{"formula": "Al2TeSe", "sg": "P63mc", "xc": "LDA", "mean electron effective mass [electron masses]": 0.40}
{"formula": "TlIn₄I₅", "sg": "R-3m", "xc": "vdW-DF3-opt2", "remark": "doubtful", "mean electron effective mass [electron masses]": 0.29}
{"formula": "MgZnO2", "sg": "I-42d", "xc": "LAK", "mean electron effective mass [electron masses]": 0.31}
{"formula": "ScBiO₃", "sg": "P-3m1", "xc": "r²SCAN", "mean electron effective mass [electron masses]": 0.56}
{"formula": "Mg₆SnO₈", "sg": "Fm-3m", "xc": "LAK", "mean electron effective mass [electron masses]": 0.36}
{"formula": "CsMnBr3", "sg": "P63/mmc", "case": "-2% biaxial strain in the (0001) plane", "xc": "r²SCAN", "remark": "not the ground state", "mean electron effective mass [electron masses]": 1.41}
{"formula": "TiGeO4", "sg": "P-4m2", "xc": "r²SCAN", "mean electron effective mass [electron masses]": 0.40}
{"formula": "monoclinic Cu₂SiS₃", "case": "-1.5% isotropic strain within the (001) plane", "xc": "HSE12", "mean electron effective mass [electron masses]": 0.31}
{"formula": "Rb₂Se₅", "sg": "C2/m", "xc": "MGGAC", "mean electron effective mass [electron masses]": 0.88}
{"formula": "C₁₂H₁₂N₂Te₂", "sg": "P-1", "case": "under 6 GPa pressure", "xc": "rVV10", "remark": "doubtful: the cell isn't fully relaxed", "mean electron effective mass [electron masses]": 0.58}
{"formula": "RbLi₂AsCl₆", "sg": "R-3", "xc": "r²SCAN", "mean electron effective mass [electron masses]": 1.28}
{"formula": "C₉H₅N", "sg": "P-1", "case": "+1.5% isotropic strain within the (010) plane", "xc": "r2SCAN+rVV10", "remark": "doubtful: the cell may not be fully relaxed", "mean electron effective mass [electron masses]": 2.25}
{"formula": "Pb₃SSeTe", "sg": "P3m1", "xc": "r²SCAN", "remark": "doubtful", "mean electron effective mass [electron masses]": 0.16}
{"formula": "AuGa₃As₂Se₂", "sg": "P-4m2", "xc": "HSE06", "mean electron effective mass [electron masses]": 0.04}
{"formula": "Ga4Al2N5P", "sg": "Cm", "xc": "mTASK", "mean electron effective mass [electron masses]": 0.21}
{"formula": "Sb₂Ga₃As₅", "sg": "Imm2", "xc": "SG4", "mean electron effective mass [electron masses]": 0.15}
{"formula": "C4H12CdI2N4S4", "sg": "Fdd2", "xc": "rVV10", "mean electron effective mass [electron masses]": 2.04}
{"formula": "Ca₄SnTe₅", "sg": "I4/mmm", "case": "under 4.5 GPa pressure", "xc": "PBEsol", "mean electron effective mass [electron masses]": 0.32}
{"formula": "BaPO₃", "sg": "Fm-3m", "xc": "AM05", "mean electron effective mass [electron masses]": 0.33}
{"formula": "BaRhO₆I", "sg": "P312", "xc": "r2SCAN+rVV10", "remark": "doubtful", "mean electron effective mass [electron masses]": 1.24}
{"formula": "AgAlFBr₃", "sg": "P1", "xc": "SCAN+rVV10", "mean electron effective mass [electron masses]": 0.41}
{"formula": "InGaAl5Sb7", "sg": "R3m", "xc": "PBEsol", "remark": "doubtful: the gap is so narrow that the bands may be inverted", "mean electron effective mass [electron masses]": 0.06}
{"formula": "Na₃TaSe₄", "sg": "I-42m", "case": "fixed Na₃TaS₄ cell", "xc": "r²SCAN", "mean electron effective mass [electron masses]": 1.01}
{"formula": "Al₅As₄Sb", "sg": "I-4", "case": "[001] axis strained uniaxially by +1.5%", "xc": "r²SCAN", "mean electron effective mass [electron masses]": 0.32}
{"formula": "C₁₃H₁₀N₄O₅", "sg": "C2", "case": "under biaxial strain of +3% in the (010) plane, other dimensions fixed", "xc": "r2SCAN+D3(BJ)-ATM", "mean electron effective mass [electron masses]": 4.00}
{"formula": "GeSSe", "sg": "I2₁2₁2₁", "xc": "PBEsol", "mean electron effective mass [electron masses]": 0.50}
{"formula": "C₂₆H₁₈Se₂", "sg": "P-1", "case": "under 1 GPa pressure", "xc": "r²SCAN", "remark": "doubtful", "mean electron effective mass [electron masses]": 7.61}
{"formula": "Ga₂Te₂ClBr", "sg": "P1", "case": "chemically ordered, P1", "xc": "r2SCAN+D4", "mean electron effective mass [electron masses]": 0.35}
{"formula": "TlTaO4", "sg": "P2/c", "xc": "r2SCAN+rVV10", "mean electron effective mass [electron masses]": 0.66}
{"formula": "C₅H₆N₂O₅", "sg": "P-1", "case": "-1.2% isotropic strain within the (001) plane", "xc": "rVV10", "mean electron effective mass [electron masses]": 5.29}
{"formula": "HfSiO4", "sg": "Cmmm", "case": "-2.4% biaxial strain in the (010) plane", "xc": "HSE06", "mean electron effective mass [electron masses]": 0.59}
{"formula": "PbTiGe₂O₇", "sg": "C2", "case": "fixed CaTiGe₂O₇ cell", "xc": "r²SCAN", "remark": "doubtful", "mean electron effective mass [electron masses]": 3.59}